DFT results

r²SCAN+rVV10 run on amorphous SiO2 with 4.1 OH per nm², band of the Si-O stretch of OH bonded to Si (mixed with the motion of the slab's own bonds; the lower in wavenumber of 2 such; one mode per cell) at the reacting site before the step O-H* + SiMe3Cl → O-SiMe2Cl* + CH4, 1.5 nm² cell (remark: one small patch, and a learned potential made the glass; less sure, as it couples to atoms that were held) finished: share of the assigned vibration in the band = 76 %